First-principles data

Crystal & Space group & experiment & Functional & Result \\
\hline
K2TaNbO6 & I4mm & - & DFT (PBEsol) & theoretical density 5.845 g cm⁻³; average nearest-neighbor distance ⟨d$_{NN}$⟩ 2.120 Å; lattice constant a 5.632 Å; lattice parameter c 8.025 Å; mean separation ⟨d⟩ between niobium and its 6 closest neighbors 1.996 Å; mean separation ⟨d⟩ between tantalum and its 6 closest neighbors 1.999 Å \\
Mg6ZnCd3O10 & Pm & - & DFT (PBE) & theoretical density 5.422 g cm⁻³; average nearest-neighbor distance ⟨d$_{NN}$⟩ 2.164 Å; lattice constant a 5.405 Å; b 3.114 Å; lattice parameter c 13.02 Å; β (conventional cell) 97.98 ° \\
Na$_3$SbSe$_3$S & R3m & - & DFT (PBE) & theoretical density 3.595 g cm⁻³; average nearest-neighbor distance ⟨d$_{NN}$⟩ 2.618 Å; lattice constant a 10.81 Å; lattice parameter c 6.298 Å; mean nearest-neighbour distance of S 2.366 Å; mean nearest-neighbour distance of Se 2.517 Å \\
BaEuO$_2$ & P4/mmm & - & DFT (PBE) & theoretical density 6.974 g cm⁻³; average nearest-neighbor distance ⟨d$_{NN}$⟩ 2.673 Å; mean separation ⟨d⟩ between europium and its 6 closest neighbors 2.674 Å; mean separation ⟨d⟩ between barium and its 6 closest neighbors 2.674 Å \\
SrHfTaNbO$_8$ & Cm & - & DFT (PBEsol) & theoretical density 6.699 g cm⁻³; average nearest-neighbor distance ⟨d$_{NN}$⟩ 1.965 Å; lattice constant a 15.19 Å; b 3.876 Å; lattice parameter c 5.685 Å; β (conventional cell) 98.34 ° \\
HfTi$_2$Si$_3$C$_6$ & Cm & - & DFT (PBE) & theoretical density 4.847 g cm⁻³; average nearest-neighbor distance ⟨d$_{NN}$⟩ 1.950 Å; lattice constant a 5.592 Å; b 9.687 Å; lattice parameter c 5.755 Å; β (conventional cell) 108.8 ° \\
Mg$_9$Zn$_2$CdO$_{12}$ & C2/m & - & DFT (PBE) & theoretical density 4.502 g cm⁻³; average nearest-neighbor distance ⟨d$_{NN}$⟩ 2.105 Å; lattice constant a 5.282 Å; b 9.149 Å; lattice parameter c 10.14 Å; β (conventional cell) 100.0 ° \\
ilmenite-type MgGeO3 & R-3 & density = 4.97 g/cm³ (ilmenite), a = 4.94, c = 13.76 Å (hexagonal, single crystal) & DFT (PBE) & theoretical density 4.769 g cm⁻³; average nearest-neighbor distance ⟨d$_{NN}$⟩ 1.921 Å; lattice constant a 5.011 Å; lattice parameter c 13.93 Å; mean separation ⟨d⟩ between germanium and its 3 closest neighbors 1.891 Å \\